DFT results

compound & system & functional & remark & +3/+2 CTL referenced to the VBM of amorphous In$_{2}$O$_{3}$ [eV] \\
\hline
oxygen-vacancy–sulfur complex near the interface of an amorphous HfO$_{2}$ film on amorphous In$_{2}$O$_{3}$ & 2.0 Å into the a-HfO$_{2}$ from interface 1 & r2SCAN & one site in one model; a metastable level in HSE06; includes a wider rearrangement of the stack; the same calculation in HSE06 missed its lab check & 0.20 \\